| Crystal | Symmetry | Method | Remark | Mean density of states in a window of roughly ±0.4 eV centred on EF [states/eV per atom] |
|---|---|---|---|---|
| Hf3O8W | No. 38 | DFT-r2SCAN | doubtful | 0.351 |